the reaction Si2H6* → 2 SiH3* on Si-terminated Mo3Si(110) precovered with 5.9 I per nm², 1.35 nm² cell by RPBE//rev-vdW-DF2 (remark: the layer rearranges into a higher form than its reference, and a lower one may exist; it binds differently on the clean surface; the clean surface's value is doubtful) -> TS energy shift, covered minus clean surface, gas-referenced 3.66 eV
Ni(CH2CHCH2)2* → Ni(CH2CHCH2)(CH2CCH2)* + H* on the Ni-terminated (100) surface of δ-Ni2Si (b < a < c setting) with 6.7 CH3/nm² preadsorbed, supercell area of 1.05 nm² by rev-vdW-DF2 (remark: this method missed its lab check on clean surfaces' barriers; the layer rearranges into a higher form than its reference, and a lower one may exist; it binds differently on the clean surface) -> TS energy shift, covered minus clean surface, gas-referenced 2.75 eV
reaction Ir(C2H4)2(Cp)* → Ir(C2H4)2* + (Cp)* on Ir(111) precovered with 7.4 O per nm², supercell area of 1.61 nm² by optB88-vdW//rev-vdW-DF2 (remark: the same calculation in rev-vdW-DF2 missed its lab check on clean surfaces' barriers; the barrier may be far too high, as the path may not begin at the reactant's lowest pose; the clean surface's value is doubtful; DFT didn't follow the whole path) -> TS energy shift, covered minus clean surface, gas-referenced 0.46 eV
Cl transfer to the surface (Al(CH3)2Cl* → Al(CH3)2* + Cl*) on the Al-terminated Al3Ti(110) slab with a preadsorbed F layer of 15.0 atoms nm⁻², supercell area of 1.4 nm² by optB88-vdW//rev-vdW-DF2 (remark: the same calculation in rev-vdW-DF2 missed its lab check on clean surfaces' barriers; the layer has a lower arrangement that the search missed; the surface itself rearranges; the layer rearranges into a higher form than its reference, and a lower one may exist; may include a further rebuilding of the surface; only an estimate, as no saddle converged; it binds differently on the clean surface; the clean surface's value is doubtful) -> TS energy shift, covered minus clean surface, gas-referenced -0.27 eV
reaction RhCl(CO)* → RhCl* + CO* on Si-terminated MnP-type RhSi(011) (axes b < a < c) precovered with 3.8 Cl per nm², supercell area of 1.58 nm² by r2SCAN+rVV10//rev-vdW-DF2 (remark: the same calculation in rev-vdW-DF2 missed its lab check on clean surfaces' barriers; the barrier may be too high, as the path starts above the reactants' lowest state; the saddle has no imaginary mode on a rigid slab; the clean surface was searched harder than the layer) -> TS energy shift, covered minus clean surface, gas-referenced 0.26 eV
the reaction Rh(acac)3* → Rh(CH3C(O)CHC(CH2)O)(acac)2* + H* on Rh(111) precovered with 3.2 C2H5 per nm², 1.57 nm² cell, acac: acetylacetonate by RPBE//rev-vdW-DF2 -> TS energy shift, covered minus clean surface, gas-referenced 2.18 eV
reaction Pt(CH2CHCH2)2* → Pt(CH2CHCH2)(CH2CHCH)* + H* on Si-terminated PtSi(011) (axes b < a < c) precovered with 3.8 N(CH3)2 per nm², supercell area of 1.58 nm² by rev-vdW-DF2 (remark: this method missed its lab check on clean surfaces' barriers; it binds differently on the clean surface) -> TS energy shift, covered minus clean surface, gas-referenced 2.53 eV
reaction Si2H6* → 2 SiH3* on Si-terminated IrSi(011) (axes b < a < c) precovered with 5.1 F per nm², supercell area of 1.57 nm² by r2SCAN+rVV10//rev-vdW-DF2 (remark: the same calculation in rev-vdW-DF2 missed its lab check on clean surfaces' barriers; only an estimate, as no saddle converged; the clean surface's value is doubtful; further bonds break past the saddle) -> TS energy shift, covered minus clean surface, gas-referenced -0.21 eV
surface reaction BH3* → BH2* + H* over Ru(0001) at a Me-amd coverage of 3.1 per nm², 1.59 nm² cell, Me-amd: N,N'-dimethylacetamidinate by r2SCAN+rVV10//rev-vdW-DF2 (remark: the same calculation in rev-vdW-DF2 missed its lab check on clean surfaces' barriers; the clean surface's cell may differ in width) -> TS energy shift, covered minus clean surface, gas-referenced 0.34 eV
Si2H6* + Cl* → SiH3SiH2* + HCl* over the Co/Si-terminated (100) face of CoSi at an initial Cl coverage of 8.5 nm⁻², supercell area of 1.17 nm² by r2SCAN+rVV10//rev-vdW-DF2 (remark: the same calculation in rev-vdW-DF2 missed its lab check on clean surfaces' barriers; the surface itself rearranges; the layer rearranges into a higher form than its reference, and a lower one may exist; the slab's lower magnetic state isn't used; it binds differently on the clean surface) -> TS energy shift, covered minus clean surface, gas-referenced 4.58 eV
Si2H6(ad) → SiH3SiH2(ad) + H(ad) on Ni/Si-terminated NiSi(111) precovered with CO at 8.6 × 10¹⁴ cm⁻², supercell area of 1.16 nm² by rev-vdW-DF2 (remark: this method missed its lab check on clean surfaces' barriers; the surface itself rearranges; the layer rearranges into a higher form than its reference, and a lower one may exist; it binds differently on the clean surface; the clean surface's value is doubtful) -> TS energy shift, covered minus clean surface, gas-referenced 1.31 eV
reaction H2* → 2 H* on Al-terminated Al3Ta(110) precovered with 8.6 Cl per nm², supercell area of 1.4 nm² by r2SCAN+rVV10//rev-vdW-DF2 (remark: the same calculation in rev-vdW-DF2 missed its lab check on clean surfaces' barriers; the layer has a lower arrangement that the search missed; the surface itself rearranges; may include a further rebuilding of the surface; the saddle is mainly another motion than the bond's breaking; it binds differently on the clean surface) -> TS energy shift, covered minus clean surface, gas-referenced -0.25 eV